Task: estimate the HSE result for O_i at the SiO₂/GaN interface for both polarities of GaN (5.1 Å into the GaN from interface 2, the N face, (000-1), of GaN against SiO2, bonded to 4 Ga at charge +2, bonded to 3 Ga at charge -2) (remark: one site in one model; one charge is only metastable; this method missed its lab check; includes rebonding).
Answer: vertical trap level above E_V of GaN, charge state -1 → 0 0.67 eV, reorganization energy in the final charge state, q = -1 → 0 2.83 eV and mass-weighted structural difference between the equilibrium geometries in charge states 0 and -1 10.7 amu^½ Å

Task: estimate the HSE result for interstitial H near the interface of HfO2 on GaN(0001) (5.1 Å into the GaN from interface 2, the N face, (000-1), of GaN against HfO2, bonded to 1 N at charge +1, bonded to 3 Ga at charge -1) (remark: one site in one model; a metastable level; this method missed its lab check).
Answer: vertical trap level above E_V of GaN, charge state 0 → -1 2.94 eV, reorganization energy in the final charge state, q = 0 → -1 1.12 eV, vertical trap level above E_V of GaN, charge state -1 → 0 0.93 eV, reorganization energy in the final charge state, q = -1 → 0 0.89 eV and mass-weighted structural difference between the equilibrium geometries in charge states 0 and -1 2.6 amu^½ Å

Q: What does HSE give for near-interface Ga vacancy in a pseudomorphic Al₀.₅Ga₀.₅N/GaN(0001) heterostructure (4.2-Å depth in GaN relative to interface 2, (0001̄) (N-polar) GaN face adjoining Al₀.₅Ga₀.₅N, bonded to 4 N atoms) (remark: one site in one model; a metastable level; the defect moves or rebonds away from this site; this method missed its lab check)?
A: The vertical trap level above E_V of GaN, charge state +3 → +2 is 2.21 eV, the reorganization energy in the final charge state, q = +3 → +2 is 1.27 eV, the vertical trap level above E_V of GaN, charge state +2 → +3 is -0.26 eV, the reorganization energy in the final charge state, q = +2 → +3 is 1.20 eV and the mass-weighted structural difference between the equilibrium geometries in charge states +3 and +2 is 8.3 amu^½ Å.

Task: estimate the HSE result for Ga_Si near the Si₃N₄/GaN heterointerface on the polar faces (5.6 Å deep in a-Si₃N₄ on Ga-face GaN (0001), interface 1, 4 N neighbours) (remark: one site in one model; a metastable level; this method missed its lab check).
Answer: vertical trap level above E_V of GaN, charge state 0 → -1 2.71 eV, reorganization energy in the final charge state, q = 0 → -1 1.20 eV, vertical trap level above E_V of GaN, charge state -1 → 0 0.62 eV, reorganization energy in the final charge state, q = -1 → 0 0.89 eV and mass-weighted structural difference between the equilibrium geometries in charge states 0 and -1 1.9 amu^½ Å

Task: estimate the HSE result for a Ga vacancy near the interface of an Al₂SiO₅ layer on a GaN(0001) substrate (3.5-Å depth in GaN relative to interface 1, (0001) (Ga-polar) GaN face adjoining Al₂SiO₅, bonded to 4 N atoms) (remark: one site in one model; the defect moves or rebonds away from this site; includes a wider rearrangement of the stack; not converged with the cell's size; an unsure charge correction; this method missed its lab check).
Answer: vertical trap level above E_V of GaN, charge state +4 → +3 1.73 eV, reorganization energy in the final charge state, q = +4 → +3 0.96 eV, vertical trap level above E_V of GaN, charge state +3 → +4 -0.29 eV, reorganization energy in the final charge state, q = +3 → +4 1.05 eV and mass-weighted structural difference between the equilibrium geometries in charge states +4 and +3 1.8 amu^½ Å